Formula	Space group	Case	Functional	Remark	ΔE_sub [eV]
HgCdZn₂S₄	P3m1	copper substituting for zinc (site 2 of 2), 1 in 8	PBE+D3(BJ)	doubtful: it includes the strain energy of another functional's geometry	1.74